| Formula | Case | Method | Remark | Result |
|---|---|---|---|---|
| reaction Ru(EtCp)2* + O* → Ru(EtCp)* + cyclo[C(CH2CH3)(O)CHCHCHCH]* on Ru(10-15) precovered with 5.9 O per nm² | 1.69 nm² cell | harmonic transition-state theory on optB88-vdW//rev-vdW-DF2 | the same calculation in rev-vdW-DF2 missed its lab check on clean surfaces' barriers; the layer rearranges into a higher form than its reference, and a lower one may exist; an adsorbate's ring lies on the surface, and has nearly left its metal; an adsorbed state may be short-lived; the search may have missed a lower arrangement of the layer; only an estimate, as no saddle converged; may be too fast, as any rise to the separated fragments isn't counted | lg(kf/s⁻¹) at 200 °C, site-normalised, unit coverages -7.9; lg(kf/s⁻¹) at 300 °C, site-normalised, unit coverages -4.0; lg(kf/s⁻¹) at 400 °C, site-normalised, unit coverages -1.3 |
| reaction Rh(CH2CHCHCH2)(Cp)* → Rh(CH2CHCHCH2)* + (Cp)* on Rh(211) precovered with 11.2 H per nm² | 1.78 nm² cell | harmonic transition-state theory on r2SCAN+rVV10//rev-vdW-DF2 | the same calculation in rev-vdW-DF2 missed its lab check on clean surfaces' barriers; the slab's lower magnetic state isn't used; may be too fast, as any rise to the separated fragments isn't counted | log₁₀ of the forward rate constant kf (s⁻¹) at 200 °C 10.6; log₁₀ of the forward rate constant kf (s⁻¹) at 300 °C 11.1; log₁₀ of the forward rate constant kf (s⁻¹) at 400 °C 11.5; log₁₀ of the reaction probability per gas-surface collision at 300 °C, without blocking by the layer 0.0 |